OFR2 gives V2CrRh5 (Cm) (remark: doubtful: it includes the strain energy of another functional's geometry) an energy measured from that of the Amm2 ordering with an unlike-pair fraction of 100% of 39.37 meV/atom.